crystal	symmetry	system	functional	remark	result
TaWCr2	No. 225	-	DFT (PBEsol)	-	volume 13.9 Å³ per atom
Sn3Se4	-	Ga incorporated on the Sn sublattice (site 1 of 2) in a sheet, 1-in-12 replacement	r2SCAN+SOC	doubtful: the cells may differ in a second way, such as a distortion that only some of them made, so their differences needn't come from the stated change	work function 5.43 eV
Cr4Fe5(100) slab	No. 139	8.3-Å-thick slab	DFT (PBEsol)	doubtful	net magnetic moment 1.00 μB per atom
Cd2SnBr6	No. 12	atomically thin sheet, 2L	PET-MAD-S 1.6+D3(BJ) (machine-learned potential)	-	cleavage energy 0.22 J/m²